DFT results

diamond cubic silicon, Sb-N pair (Sb_Si–N_i), charge 0, Cs symmetry, local vibrational mode: the 2nd highest of 3; DFT-r2SCAN; harmonic wavenumber shift Δν for ¹⁵N-for-¹⁴N substitution at the defect's nitrogen atom -13.1 cm-1; harmonic frequency shift on substituting ³⁰Si for ²⁸Si at a neighboring site 1.74 Å from the defect N atom -5.7 cm-1